Simulation summary

crystal & symmetry & functional & remark & formation enthalpy [eV atom⁻¹] \\
\hline
InHf$_2$C MAX phase & - & PBE & - & -0.75 \\
Pd$_2$PtTiSi$_4$ & Pm, monoclinic & PBEsol & - & -0.60 \\
ScHg2Se3F & P-6m2 & PBEsol & - & -1.06 \\
CaGaGeH & P3m1 & PBEsol & doubtful: it includes the strain energy of another functional's geometry & -0.48 \\